Computed values

vdW-DF-C09 run on CdZnTe2 in Fdd2, No. 43 finished: calculated bandgap energy = 0.86 eV